DFT results

- Ta_2 on fully CH3-terminated Si(111) (one CH3 on each top Si atom), lowest-energy structure found, unreacted with the surface: GGA-PBEsol (remark: the same calculation in r2SCAN+rVV10 missed its lab check; rests on an intact structure that is metastable against reacting with the surface; a lower structure may have been missed) energy per atom relative to the bulk metal 5.54 eV, binding energy per atom against free atoms (positive if bound) 3.39 eV